Computed values

An O atom (bonded to 4 In; 2.59 Å from the defect) at an O vacancy holding two H (charge 0; as two H on metals; the missing O was bonded to 3 In and 1 Zn; nearest metals In at 2.1 Å, In at 2.1 Å, Zn at 2.3 Å, In at 2.5 Å and Zn at 2.9 Å) in a-InGaZnO (In:Ga:Zn = 3:1:1) was studied in r2SCAN meta-GGA (remark: such values missed their lab check; a learned potential made the glass), where its quadrupole coupling C_Q of ¹⁷O equals 2.12 MHz and its field-gradient asymmetry η equals 0.57. An O atom (bonded to 2 In and 1 Zn at 1.91 to 2.19 Å) in amorphous In-Ga-Zn oxide (In:Ga:Zn = 1:4:1) (defect-free, quenched sample 4) was studied in LAK on r2SCAN geometries (remark: such values missed their lab check; a learned potential made the glass), where its quadrupole coupling C_Q of ¹⁷O equals 4.91 MHz. An O atom (bonded to 2 In and 1 Ga; 2.98 Å from the defect) at interstitial H (charge -1; as a hydroxyl; nearest metals In at 2.6 Å, In at 2.7 Å, In at 2.7 Å, In at 2.8 Å and In at 2.9 Å) in a-InGaZnO (In:Ga:Zn = 2:3:1) was studied in LAK on r2SCAN geometries (remark: such values missed their lab check; a learned potential made the glass; it may ionize in a larger cell; metals trap two of the electrons, and in HSE06 such forms are almost never as stable as charge +1; includes a lasting rearrangement of the glass), where its quadrupole coupling C_Q of ¹⁷O equals 3.96 MHz. An O atom (bonded to 3 In and 1 Ga; to 1 In and 2 Ga without the defect; 3.60 Å from the defect) at interstitial H (charge -1; as a hydroxyl; nearest metals Ga at 2.5 Å, In at 2.5 Å, In at 2.7 Å, In at 2.7 Å and In at 2.8 Å) in amorphous indium gallium oxide with an atomic In:Ga ratio of 1:1 was studied in LAK on r2SCAN geometries (remark: such values missed their lab check; a learned potential made the glass; it may ionize in a larger cell; metals trap two of the electrons, and in HSE06 such forms are almost never as stable as charge +1; includes a lasting rearrangement of the glass), where its quadrupole coupling C_Q of ¹⁷O equals -2.64 MHz.